Calculated properties

## cubic AgCoP (No. 216), on the lattice of RhCoP
MACE-MPA-0 (machine-learned potential) results
lowest zone-centre optic mode frequency (negative when imaginary): 234.3 1/cm